First-principles data

crystal  space group  system  theory  energy difference ΔE with respect to the unstrained lattice [meV per atom]  uniaxial stress σ (positive in tension) [GPa]
CdHgSSe  P3m1  -1.5% uniaxial strain along [11-20]  LDA  0.647  -0.532